DFT-PBEsol run on ScGaN2 (P3m1), neutral N interstitial, 36-atom cell, from the pure elements finished: energy of formation = 2.32 eV
revPBE run on As2O5 (#43), neutral missing O atom (V_O) (site 3 of 3), in the oxygen-rich limit, using a cell of 28 atoms (remark: doubtful: it includes the strain energy of another functional's geometry) finished: energy of formation = 1.72 eV
PET-OMAD-S (machine-learned potential) run on CaCu5 (#191), neutral missing Cu atom (V_Cu) (8-fold site), in the calcium-rich limit, using a cell of 36 atoms finished: energy of formation = 1.05 eV
DFT-PBEsol run on CsKH2F4 (I422), neutral Cs vacancy, under -1.5% of biaxial strain in the (001) plane, 32-atom cell, from the pure elements finished: energy of formation = 6.47 eV
DFT-PBEsol run on TiWN (#156), neutral missing W atom (V_W), vs. pure elements, 27 atoms/cell finished: energy of formation = 2.12 eV
SevenNet-l3i5 (machine-learned potential) run on TaCu (#166), neutral Cu antisite on the Ta site (Cu_Ta), in the copper-rich limit, using a cell of 32 atoms finished: energy of formation = -0.03 eV
SevenNet-l3i5+D3(BJ) (machine-learned potential) run on W3MoS8 (#25), neutral Li at an interstitial site (Li_i), vs. pure elements, 24 atoms/cell finished: energy of formation = -1.62 eV
BLYP run on Mg6HgSn (#123), neutral Hg antisite on the Sn site (Hg_Sn), vs. pure elements, 32 atoms/cell (remark: doubtful: it includes the strain energy of another functional's geometry) finished: energy of formation = -0.75 eV
LAK run on Pb2TeO5 (#15), neutral Te antisite on the Pb site (Te_Pb), vs. pure elements, 32 atoms/cell (remark: doubtful: it includes the strain energy of another functional's geometry) finished: energy of formation = 2.95 eV
MACE-MPA-0 (machine-learned potential) run on NbWS2Se2 (#156), neutral S antisite on the W site (S_W), vs. pure elements, 24 atoms/cell (remark: doubtful: it includes the strain energy of another functional's geometry) finished: energy of formation = 4.68 eV
r2SCAN+rVV10 run on Pt3SeS5 (P3m1), neutral S-on-Se antisite, 36-atom cell, from the pure elements (remark: doubtful: it includes the strain energy of another functional's geometry) finished: energy of formation = -0.23 eV
DFT-PBEsol run on Li2ClBr (#156), neutral missing Cl atom (V_Cl), vs. pure elements, 36 atoms/cell finished: energy of formation = 4.65 eV
DFT-r2SCAN run on Sc2InAlN4 (#25), neutral missing In atom (V_In), vs. pure elements, 32 atoms/cell finished: energy of formation = 5.01 eV
DFT-PBE run on ScBiFe2O6 (#146), neutral missing Bi atom (V_Bi), vs. pure elements, 40 atoms/cell finished: energy of formation = 2.72 eV
DFT-PBEsol run on W3MoTe8 (#187), neutral missing W atom (V_W) (site 2 of 2), vs. pure elements, 36 atoms/cell (remark: doubtful: it includes the strain energy of another functional's geometry) finished: energy of formation = 2.59 eV
PET-OMAD-S (machine-learned potential) run on Ti4Si3Ge (#10), neutral missing Si atom (V_Si) (site 2 of 3), vs. pure elements, 32 atoms/cell finished: energy of formation = 1.71 eV
DFT-r2SCAN run on Zr3Ag (#221), neutral O at an interstitial site (O_i), in the zirconium-rich limit, using a cell of 32 atoms finished: energy of formation = -5.78 eV
PET-OMat-S (machine-learned potential) run on Fe6PtPd (#123), neutral missing Fe atom (V_Fe) (site 2 of 2), vs. pure elements, 32 atoms/cell finished: energy of formation = 1.33 eV
AM05 run on MoP (#156), neutral missing P atom (V_P), 36-atom supercell at +1.2% equibiaxial strain parallel to (0001), P-rich growth conditions (remark: doubtful: it includes the strain energy of another functional's geometry) finished: energy of formation = 3.72 eV
MS2 run on GeSi3 (R-3m), neutral Ge vacancy, 32-atom cell, Ge-rich (remark: doubtful: it includes the strain energy of another functional's geometry) finished: energy of formation = 4.01 eV
LAK run on SnO2 (#154), neutral missing O atom (V_O), in the tin-rich limit, using a cell of 27 atoms (remark: doubtful: it includes the strain energy of another functional's geometry) finished: energy of formation = 0.16 eV
r2SCAN+rVV10 run on ZrSiC2 (#156), neutral missing C atom (V_C) (site 3 of 6), vs. pure elements, 36 atoms/cell (remark: doubtful: it includes the strain energy of another functional's geometry) finished: energy of formation = 2.00 eV
SevenNet-l3i5 (machine-learned potential) run on ScInO3 (#148), neutral missing Sc atom (V_Sc), vs. pure elements, 40 atoms/cell finished: energy of formation = 12.15 eV
DFT-PBEsol run on Sc2InAlO6 (#146), neutral In antisite on the Sc site (In_Sc) (site 1 of 2), vs. pure elements, 40 atoms/cell finished: energy of formation = 4.99 eV